First-principles data

MoW<sub>2</sub>O<sub>9</sub> in #65, +2.25% biaxial strain in the (001) plane, other dimensions held by GGA-PBE -> mean in-plane stress, positive in tension 9.040 GPa
BiPt<sub>6</sub>Sb in #107 by GGA-PBE (remark: doubtful) -> density of states within about 0.2 eV of the Fermi level 0.253 states/eV per atom